hydroxylated α-Al2O3 (0001) facet with bridge-bonded OH at a surface concentration of 15.3/nm², surface O atom (bonded to H and Al, and to P of the adsorbate; donating 2 H bonds to O; 0.5 Å above the adsorbate-free surface's top heavy atom) beside intact adsorbed PF5, 0.73 nm⁻² coverage; r²SCAN+rVV10 (remark: at best metastable, as a reacted form is lower; a bond of the surface opens); internuclear distance of the oxygen-hydrogen bond: 1.00 angstrom; internuclear distance of the oxygen-aluminum bond: 2.02 angstrom; O–P(ads) bond length: 1.78 angstrom; min. donated HB length (H···O): 1.78 angstrom